DFT results

| Formula | Symmetry | Case | Functional | Result |
|---|---|---|---|---|
| LiLaPd₆B (110) surface | F4̄3m, no. 216 | - | PBEsol | work function 3.90 eV |
| hexagonal ZrO (112̄0) surface | - | - | PBEsol | surface energy γ 1.74 J/m² |
| Na3TeF | Pm-3m | - | r²SCAN | atomic volume 20.3 Å³ per atom |
| CaSc₃Rh₈Ga₄ | Pm3̄m, no. 221 | neutral point defect V_Ga, in the gallium-rich limit | r²SCAN | formation energy E_f 3.83 eV |
| AlOF (101) surface | Pnma, no. 62 | - | r²SCAN+rVV10 | ionization energy (IE) calculated with a semilocal XC functional 10.10 eV; χ (semilocal DFT) 3.76 eV |
| HfZr₂Ni₂ (203̄) surface | C2/m, no. 12 | treated as non-magnetic | r²SCAN | surface energy γ 1.93 J/m² |
| cubic PtBi₂ (210) surface | - | - | r²SCAN+rVV10 | surface energy γ 0.90 J/m² |
| Sc2GeO5 | Pnma | - | HSE06 | theoretical E_g (direct) 5.34 eV; theoretical band gap with SOC 5.32 eV; crystal density 4.69 g/cm^3; ΔE vs. competing phases 73 meV/atom |
| perovskite SrIrO3 | Pnma | - | r²SCAN | largest site-resolved magnetic moment 0.46 Bohr magnetons; saturation magnetization 0.19 T; modulus of the electron spin polarization P(E_F) 87 %; energetic preference for ferromagnetism over the lowest-lying alternative ordering 18 meV per magnetic atom |
| Ca₃ZnMnO₆ | R3̄c, no. 167 | - | r²SCAN | modulus of elasticity in shear 75 GPa; Young's modulus of elasticity 191 GPa |
| Ag₁₁V₄O₁₆ | P1, no. 1 | neutral point defect Vac_O | r²SCAN+U | net moment change per monovacancy (ΔM_vac) 0.80 Bohr magnetons |
| TiHg2 | I4/mmm | (001) surface | r²SCAN | surface energy γ 0.72 J/m² |